Calculated properties

G0W0 with spin-orbit coupling predicts that Ca4ZnO5 (space group #79) has a theoretical band gap of 5.5 eV.